Simulation summary

Q: What does r2SCAN give for a PtLaSi(112) slab (I4<sub>1</sub>md)?
A: The adsorption energy of N by the try's functional is -1.58 eV.